First-principles data

According to r²SCAN, Zn at the Y position in cubic yttrium sesquioxide in Ia3̄ (Y site type: 6 × O at mean 2.28 Å, spin polarization 1 μB at q = -2 and 0 μB at q = -3) (remark: it has rearranged away from the named sites; one charge is never the lowest (negative U); such barriers missed their lab check, and real ones can be far lower) has a classical electron capture barrier at charge -2 from the configuration coordinate diagram of 0.23 eV and a Marcus electron-capture barrier, q = -2 of 0.20 eV.
At the rev-vdW-DF2 level, CH₃CHCHC* → CH₂CHCHC* + H*, Al/Cu-terminated η2-CuAl(001), axes b < c < a (remark: not checked against measurements) shows a ΔE of reaction with adsorbates at infinite separation of 0.03 eV.
According to HSE06, F_N in an amorphous-HfO₂ stack with TiN(001) electrodes on both sides (site in the electrode's interface layer (interface 1), CN(Ti) = 5, 8.6×10¹³ cm⁻²) (remark: one site in one model; only its sign was checked against measurements) has an electron injection barrier shift (positive = EWF increase) of -0.07 eV.
According to HSE06, Be at the Ga position in ordered Ga₀.₂₅Al₀.₇₅P in P4̄3m (ordered alloy, chemical potentials referenced to the elemental phases) (remark: not checked against measurements) has a defect formation enthalpy with the Fermi energy at midgap of 0.64 eV, an equilibrium charge state for a mid-gap Fermi level of -1 e and a charge-state -1 formation energy (EF at the VB maximum) of 1.80 eV.
At the BEEF-vdW on rev-vdW-DF2 geometries level, an ordered monolayer of the alcohol C4H10O (R-OH → RO* + H*, R = butyl, H* on a surface anion) on bare monoclinic ZrO2(-111) (remark: this kind of calculation missed its lab check; at one density or more, protons moved, so the layer isn't quite the equation's product) shows a packing density with the lower energy per molecule (2.25 vs. 4.51) of 2.25 molecules/nm².
At the RPBE//r2SCAN+rVV10 level, the reaction O-H* + SiF4 → O-SiF3* + HF (first ligand exchange) on α-cristobalite SiO₂(101) surface with 4.9 single silanol groups/nm² (1.63 nm² supercell) (remark: not checked against measurements) shows an adsorption energy prior to reaction (negative values indicate binding) of 0.08 eV, a reaction energy with reactants and products at infinite separation of 0.28 eV, a reaction energy from separated reactants to separated products at the most favorable site found of 0.25 eV, a ΔE_rxn from separated reactants to products still adsorbed on the surface of 0.24 eV and an E_des of the gas-phase product of 0.04 eV.
At the LAK on r2SCAN geometries level, an In atom (with a share of the trapped electrons; neighbours O at 2.22, 2.27, 2.29 and 2.58 Å; H at 2.02 Å; nearest metal Zn at 2.79 Å; 1.53 Å from the defect) at an O vacancy with one H 2.3 Å away (charge -1; as H on metal; the missing O was bonded to 1 In and 3 Zn; the metals nearest to the vacant site are In at 1.5 Å, Zn at 1.7 Å, Zn at 1.9 Å, Zn at 2.4 Å and Zn at 3.4 Å) in amorphous In-Zn mixed oxide with a molar In-to-Zn ratio of 1:1 (remark: such values missed their lab check, which had only other elements; a learned potential made the glass; it may ionize in a larger cell; metals trap two of the electrons, and in HSE06 such forms are almost never as stable as charge +1) shows a quadrupole coupling constant C_Q of ¹¹⁵In of 208 MHz and a quadrupole asymmetry parameter η of 0.65.
According to binary-encounter-Bethe (BEB) theory on G0W0 levels//ωB97X-D3(BJ), gaseous FeCl2 (name: iron dichloride) (remark: not checked against measurements) has a maximum total ionisation cross section by electron impact of 10.1 Å² and an E(σ_max) for electron-impact ionization of 76 eV.
According to r²SCAN, a Zn atom (bonded to 4 O; 3.95 Å from the defect) at an O vacancy with one H 2.8 Å away (charge -1; as H on metal; the missing O was bonded to 3 Ga; the metals nearest to the vacant site are Ga at 1.5 Å, Ga at 1.6 Å, Ga at 2.5 Å, Zn at 3.3 Å and Zn at 3.7 Å) in amorphous Ga-Zn mixed oxide with a molar Ga-to-Zn ratio of 1:2 (remark: such values missed their lab check; a learned potential made the glass; metals trap two of the electrons, and in HSE06 such forms are almost never as stable as charge +1) has a nuclear quadrupole coupling constant C_Q of ⁶⁷Zn of 28.9 MHz and a quadrupole asymmetry parameter η of 0.46.
According to rev-vdW-DF2, the reaction CoCl2* → CoCl* + Cl* on Si-terminated CoSi2(111) precovered with 9.0 Cl per nm² (1.12 nm² cell) (remark: this method missed its lab check on clean surfaces' barriers; the saddle has no imaginary mode on a rigid slab; the surface itself rearranges; the layer rearranges into a higher form than its reference, and a lower one may exist; may include a further rebuilding of the surface; the saddle is mainly another motion than the bond's breaking) has a change in apparent activation energy relative to the clean surface, both measured from the gas phase of 2.92 eV.
At the ωB97X-D3(BJ) level, gaseous SbH(NEtMe)2⁺ (doublet, cation of: bis(ethylmethylamido)hydridoantimony) shows a lowest Hirshfeld spin population on one ethylmethylamido ligand of -0.01 and a highest Hirshfeld spin population on one ethylmethylamido ligand of 0.93.
According to RPBE, diffusion of ruthenium along a Σ7 (321)[1̄11] symmetrical tilt grain boundary in face-centered cubic rhodium (remark: the same calculation in r2SCAN missed its lab check) has an Em of the substitutional Ru–Rh vacancy pair along [1̄11] of 0.97 eV, an Em of the substitutional Ru–Rh vacancy pair along [14̄5] of 1.15 eV and an Em of the Ru interstitial/interstitialcy along [1̄11] of 1.34 eV.
According to TASK, an O vacancy near the interface of SiO2 on Si(001) (model 3) (4.2 Å into the amorphous SiO2 from interface 1, at a site bonded to 2 Si) (remark: one site in one model; shallow levels aren't counted) has a stable defect charge state q from VBM to CBM of Si of 0.00 e.
According to DD-r2SCAN + one-dimensional multiphonon theory with HSE06 coupling, a C–vacancy defect pair (C_Al–V_O) in α-aluminum(III) oxide (M_tot = 0 μ_B at q = +1, M_tot = 1 μ_B at q = 0, metastable state at q = +1) (remark: it has rearranged away from the named sites; one charge is never the lowest (negative U); such values missed their lab check badly, and real capture can be far faster) has a direct nonradiative multiphonon hole capture cross section at T = 300 K, initial charge state 0 of 1.4e-24 cm².
At the r²SCAN level, the H interstitial in cubic gallium monophosphide (charge +1, C3v symmetry, local vibrational mode: the 4th highest of 4, mostly of atoms other than the defect's H, in a phonon gap) shows a kinetic energy distribution (KED) fraction for one phosphorus atom 1.42 Å from the defect's hydrogen of 0.73, a kinetic energy distribution (KED) fraction for one gallium atom in the vicinity of the defect of 0.04, a kinetic energy distribution (KED) fraction for one gallium atom 1.87 Å from the defect's hydrogen of 0.03 and a fraction of the mode's kinetic energy localized on the defect's H atom of 0.02.
At the binary-encounter-Bethe (BEB) theory on Hartree-Fock orbitals with an ωB97M-V threshold level, gaseous Nb(CF3)Cl4 (name: tetrachloro(trifluoromethyl)niobium) (remark: not checked against measurements) shows a total cross section for ionization by electron impact at 12 eV of 0.0969 Å², a total cross section for ionization by electron impact at 15 eV of 1.03 Å², a total cross section for ionization by electron impact at 20 eV of 4.79 Å², a total cross section for ionization by electron impact at 30 eV of 10.9 Å², a total cross section for ionization by electron impact at 50 eV of 16.6 Å² and a total cross section for ionization by electron impact at 70 eV of 18.4 Å².